{"compound": "α-calcium difluoride", "system": "tin dopant on a calcium site (Sn_Ca)", "method": "r2SCAN with HSE06 band edges", "remark": "such peaks were too low in GaN", "emission peak if radiative (electron capture at charge +2) [eV]": 2.77}
{"compound": "alpha-trisilicon tetranitride", "system": "silver dopant on a silicon site (Ag_Si), Wyckoff 6c, CN = 4 (N), d_avg = 1.74 Å", "method": "r2SCAN with HSE06 band edges", "remark": "such peaks were too low in GaN", "emission peak if radiative (electron capture at charge -1) [eV]": 2.92}
{"compound": "YAG (yttrium aluminum garnet)", "system": "arsenic dopant on an aluminum site (As_Al), 16a site, CN = 6 (O), d_avg = 1.92 Å", "method": "r2SCAN with HSE06 band edges", "remark": "such peaks were too low in GaN", "emission peak if radiative (hole capture at charge 0) [eV]": 1.87}
{"compound": "ordered Sc0.125Al0.875N", "space_group": "Cm", "system": "chlorine interstitial defect (Cl_i), ordered alloy", "method": "r2SCAN with HSE06 band edges", "remark": "a lower state may be missing; not converged with the cell's size; such peaks were too low in GaN", "emission peak if radiative (hole capture at charge -1) [eV]": 2.11}
{"compound": "wurtzite gallium(III) nitride", "space_group": "P6_3mc", "system": "gold dopant on a gallium site (Au_Ga)", "method": "r2SCAN with HSE06 band edges", "remark": "such peaks were too low in GaN", "emission peak if radiative (hole capture at charge -1) [eV]": 1.31}
{"compound": "ZrSiO4", "space_group": "I41/amd", "system": "Gd on Zr's site", "method": "r2SCAN with HSE06 band edges + a polaron self-interaction correction", "remark": "such peaks were too low in GaN; this method missed its lab check on levels", "emission peak if radiative (electron capture at charge 0) [eV]": 4.62}
{"compound": "MgO", "space_group": "Fm-3m", "system": "interstitial Pd", "method": "r2SCAN with HSE06 band edges", "remark": "a lower state may be missing; such peaks were too low in GaN", "emission peak if radiative (electron capture at charge +1) [eV]": 2.19}
{"compound": "tellurantimony (antimony tritelluride)", "system": "tantalum interstitial defect (Ta_i)", "method": "r2SCAN+rVV10 with HSE06 band edges", "remark": "an unsure finite-size correction; a lower state may be missing; a charge may not be stable; such peaks were too low in GaN; this method missed its lab check on levels", "emission peak if radiative (electron capture at charge +3) [eV]": 0.19}
{"compound": "rutile stannic oxide", "system": "copper interstitial defect (Cu_i)", "method": "r2SCAN with HSE06 band edges", "remark": "a lower state may be missing; such peaks were too low in GaN", "emission peak if radiative (hole capture at charge +1) [eV]": 1.35}
{"compound": "h-boron nitride", "system": "nickel dopant on a boron site (Ni_B)", "method": "r2SCAN+rVV10 with HSE06 band edges", "remark": "such peaks were too low in GaN; this method missed its lab check on levels", "emission peak if radiative (electron capture at charge 0) [eV]": 2.40}
{"compound": "rutile TiO2", "space_group": "P42/mnm", "system": "Au on Ti's site", "method": "r2SCAN with HSE06 band edges", "remark": "such peaks were too low in GaN", "emission peak if radiative (electron capture at charge +1) [eV]": 0.92}
{"compound": "monoclinic zirconium oxide", "space_group": "P2_1/c", "system": "nickel interstitial defect (Ni_i)", "method": "r2SCAN with HSE06 band edges", "remark": "a lower state may be missing; such peaks were too low in GaN", "emission peak if radiative (hole capture at charge +1) [eV]": 1.70}